Simulation summary

We ran r2SCAN on Ca<sub>5</sub>Ag<sub>3</sub> [I4/mcm] and found that its density of electronic states at ε<sub>F</sub> is 0.64 per eV per atom.
When K<sub>2</sub>TlBiF<sub>6</sub> [R3] is calculated with r2SCAN, the basal-plane hole effective mass is 1.4 mₑ and the hole effective mass along [001] is 1.9 mₑ.